First-principles data

formula & space group & system & theory & result \\
\hline
tetragonal ZrNbCu$_2$Si$_4$ (zirconium niobium copper silicide) & P4mm, no. 99 & neutral Si on the Cu site (SiCu), 32-atom supercell, elemental reference states & DFT-PBEsol & formation energy 0.87 eV \\
monoclinic intermetallic PtCu$_3$Zn & C2/m, no. 12 & (100)-oriented surface, 8.2 Å thick film & rMS-RPBEl & density of states within about 0.2 eV of the Fermi level 0.358 states/eV per atom \\